DFT results

crystal; space group; case; functional; workfunction [eV]
VMo2; P2_1/m; (001) facet, 14.9 Å film; PBEsol; 4.19
La; -; (0001) film, about 15 Å thick; PBEsol; 3.29
Sc3Ir2Ga4; C2/m; (110) facet, 7.8 Å film; vdW-DF-cx; 4.03
Hf4ZnAlN2; P-6m2; (11-20) facet, 8.0 Å film; r²SCAN+SOC; 3.19
Ca2RhIn3; P6_3/mmc; (10-10) facet, 15.3 Å film; HSE06; 3.23
MoIr2; Pnma; (100) facet, 9.5 Å film; r²SCAN+SOC; 4.90
SrCa3Rh; P-1; (001) facet, 14.1 Å film; SCAN+rVV10; 2.72
RuBiAs; P21/c; (010) surface, 9.7 Å film; HSE06; 4.46
BaGa5; P6/mmm; (10-10) facet, 7.9 Å film; r²SCAN+SOC; 4.06
ZrFe4Si2; P4_2/mnm; (001) facet, 9.2 Å film; PBEsol; 4.74
Ti5Co; P6_3/mmc; (10-10) facet, 9.4 Å film; r2SCAN; 3.82
V8Mo; I4/mmm; (101) facet, 8.5 Å film; PBEsol; 3.96